With r2SCAN, we obtain for Bi₃FeO₆ (#36) a volume of 15.3 Å³ per atom.

Calculations on PtSc₇B₂₄O₄₈ (#1) with r2SCAN yield a shear modulus of 28 GPa and a Young's modulus of 70 GPa.

Calculations on the (101̄0) facet of Hf₅Pb₃B (#193) with r2SCAN (remark: on (10−10), next to Hf) yield a barrier to splitting adsorbed H2O in r2SCAN of 0.45 eV and a transition-state energy for splitting H2O in r2SCAN of -0.509 eV.

Calculations on the (1 0 2) facet of Pt₂ZnAl (#123) with RPBE (remark: on (102), next to Pt) yield a barrier to splitting gaseous H2 in RPBE of 0.51 eV, a transition-state energy for splitting H2 in RPBE of 0.51 eV and an energy of H2's fragments side by side in RPBE of -0.17 eV.

Calculations on the (0 1 0) facet of Zn₃O(SO₄)₂ (#11) with r2SCAN+rVV10 yield a surface energy of 0.72 J/m².

With r2SCAN, we obtain for CuAsTe (Pnma) a volume of 24.7 Å³ per atom.

With r2SCAN, we obtain for Sc₃PtCu₂ (#164) a spin polarisation of the current, negative for the minority spin of 0.00 %, a lowest plasma frequency of any direction of 4.24 eV, a highest plasma frequency of any direction of 4.29 eV, a resistivity times mean free path of 13.6 10⁻¹⁶ Ω m², a resistivity times mean free path, along the best axis of 13.5 10⁻¹⁶ Ω m² and a resistivity times mean free path, along the worst axis of 13.8 10⁻¹⁶ Ω m².

With r2SCAN+rVV10, we obtain for the (0001) facet of CdSnBiSb (#160) a surface energy of 0.33 J/m².

With r2SCAN, we obtain for Mn₂FeRh (#216) a net moment of 0.72 μB per atom.

With r2SCAN, we obtain for the (100) surface of NaGaO2 (Pna21) (remark: with the H2O split) an adsorption energy of H2O on a metal or metalloid ion of -2.33 eV and an adsorption energy of CO on a metal or metalloid ion less that of H2O of 2.01 eV.

Calculations on KDyTe2 (R-3m) with G0W0@r2SCAN (remark: 4f levels left out) yield a calculated band gap by G0W0 of 2.71 eV.

Calculations on Hf₃₆CoSi₁₇C₁₈ (#187) (no spin) with r2SCAN yield a volume of 15.5 Å³ per atom.

With r2SCAN, we obtain for the (011̄2) facet of Sc₂In₄O₉ (#165) an ionization potential of 6.02 eV.

Calculations on Mg2Rh5ZnB2 (P4/mbm) with r2SCAN yield a bulk modulus of 191 GPa.

With r2SCAN+rVV10, we obtain for MgSeO4 (Cmcm) a shear modulus of 49 GPa and a Young's modulus of 120 GPa.

Calculations on Rb₃OCl (#62) with r2SCAN+rVV10 yield a shear modulus of 9 GPa and a Young's modulus of 24 GPa.

With r2SCAN, we obtain for ZrTiIr (#74) a net moment of 0.00 μB per atom.

Calculations on an interstitial scandium atom (Scᵢ) in c-Zr₃N₄ (#220) with r2SCAN (remark: may include the filling of a band, for that concentration alone, with the framework broken) yield a binding energy of one added Sc atom of -1.22 eV.

With HSE06, we obtain for Sr₁₆Sc₁₅GaO₄₀ (#8) a calculated least direct gap of 5.52 eV and a calculated band gap with spin-orbit coupling of 5.40 eV.

Calculations on LiZrSb (#129) with r2SCAN yield an energy of formation of -0.57 eV per atom.

Calculations on La₁₂Ni₂₃Rh₃₆Be (#187) with r2SCAN yield a volume of 16.0 Å³ per atom.

With r2SCAN+rVV10, we obtain for Ca₈N₅ (#216) a shear modulus of 25 GPa and a Young's modulus of 67 GPa.

Calculations on NbW (Cmmm) with r2SCAN+rVV10 yield a net moment of 0.00 μB per atom.

With r2SCAN+rVV10, we obtain for Ag₃Sn₂Ge₃P₆ (#217) a net moment of 0.00 μB per atom.